Within r2SCAN, trigonal CaCu<sub>2</sub>S<sub>2</sub> (11-20) (space group P-3m1) (11.5 Å thick film) is found to have a surface energy γ of 0.67 J/m^2.

The (110) surface of TaIr8 (space group I4/mmm) (11.6 Å film) was studied in MS-PBEl (remark: doubtful: it includes the strain energy of another functional's geometry), where its surface energy γ equals 3.11 J/m^2.

Within SG4, tetragonal TaNb<sub>2</sub>C<sub>3</sub> (100) (space group P4/nmm) (4.7 Å thick film) (remark: doubtful: it includes the strain energy of another functional's geometry) is found to have a surface energy γ of 3.66 J/m^2.

Within PET-OMat-S (machine-learned potential), hexagonal Mg<sub>6</sub>PtGa<sub>2</sub> (10-10) (space group P-62m) (6.7 Å thick film) is found to have a surface energy γ of 0.77 J/m^2.

Within r²SCAN+SOC, trigonal HgZn<sub>2</sub>S<sub>2</sub>Se (11-20) (space group P3m1) (7.9 Å thick film) (remark: doubtful: it includes the strain energy of another functional's geometry) is found to have a surface energy γ of 0.34 J/m^2.

tetragonal Mg<sub>3</sub>Sc<sub>4</sub>Cu (110) (space group P4/mmm) (4.6 Å thick film) was studied in HSE06 (remark: doubtful: it includes the strain energy of another functional's geometry), where its surface energy γ equals 1.10 J/m^2.

tetragonal SrRhCoSi<sub>2</sub> (100) (space group I-4m2) (6.0 Å thick film) was studied in HISS (remark: doubtful: it includes the strain energy of another functional's geometry), where its surface energy γ equals 1.68 J/m^2.

C40 TaSi<sub>2</sub> (11-20) (space group P6<sub>4</sub>22) (5.6 Å thick film) was studied in r2SCAN, where its surface energy γ equals 2.43 J/m^2.

hexagonal Fe<sub>3</sub>Sn (10-10) (space group P6<sub>3</sub>/mmc) (9.3 Å thick film) was studied in PBEsol, where its surface energy γ equals 1.37 J/m^2.

Within SevenNet-0 (machine-learned potential), rhombohedral Nb<sub>6</sub>Cr<sub>7</sub> (10-11) (space group R-3m) (4.2 Å thick film) is found to have a surface energy γ of 2.85 J/m^2.

Within TM, K2PtCl6-type Rb<sub>2</sub>HfCl<sub>6</sub> (111) (17.5 Å thick film) (remark: doubtful: it includes the strain energy of another functional's geometry) is found to have a surface energy γ of 0.10 J/m^2.

The (100) surface of ordered Cs0.5Rb0.5SbS2 (space group C2) (slab thickness = 11.8 Å) was studied in HSE06, where its surface energy γ equals 0.19 J/m^2.

The (100) surface of Rb2AsOF5 (space group I4mm) (11.8 Å film) was studied in PBEsol, where its surface energy γ equals 0.15 J/m^2.

Within r²SCAN+D3(BJ)-ATM, tetragonal Cu<sub>2</sub>Al (001) (space group I4<sub>1</sub>/amd) (16.7 Å thick film) is found to have a surface energy γ of 1.86 J/m^2.

Within vdW-DF2, monoclinic Cu<sub>2</sub>GeO<sub>3</sub> (010) (space group Cc) (5.3 Å thick film) (remark: doubtful: it includes the strain energy of another functional's geometry) is found to have a surface energy γ of 0.69 J/m^2.

orthorhombic MgH<sub>2</sub>OCl<sub>2</sub> (100) (space group Pnma) (4.4 Å thick film) was studied in r2SCAN, where its surface energy γ equals 0.25 J/m^2.

triclinic SrCuO<sub>4</sub> (001) (space group P-1) (12.2 Å thick film) was studied in r²SCAN+D3(BJ), where its surface energy γ equals 0.80 J/m^2.

Within vdW-DF2, the (100) surface of D022 TaNi3 (space group I4/mmm) (5.4 Å film) (remark: doubtful: it includes the strain energy of another functional's geometry) is found to have a surface energy γ of 2.15 J/m^2.

Within PET-OMAD-S (machine-learned potential), hexagonal TiAg<sub>2</sub> (10-11) (space group P6/mmm) (11.1 Å thick film) is found to have a surface energy γ of 1.45 J/m^2.

trigonal NiPt (11-20) (space group P3m1) (6.7 Å thick film) was studied in r2SCAN, where its surface energy γ equals 2.13 J/m^2.

orthorhombic Mg<sub>3</sub>PdAu (001) (space group Cmcm) (9.4 Å thick film) was studied in PET-OMat-S (machine-learned potential), where its surface energy γ equals 0.84 J/m^2.

Within HSE03, hexagonal CaMgAl (10-10) (space group P-62m) (20.3 Å thick film) (remark: doubtful: it includes the strain energy of another functional's geometry) is found to have a surface energy γ of 0.93 J/m^2.

cubic Y<sub>2</sub>FeGa<sub>6</sub> (111) (space group Fm-3m) (14.8 Å thick film) was studied in r2SCAN, where its surface energy γ equals 1.06 J/m^2.

Within HSE06, the (010) surface of Ca2AgCu2 (space group C2/c) (5.6 Å film) (remark: doubtful: it includes the strain energy of another functional's geometry) is found to have a surface energy γ of 0.76 J/m^2.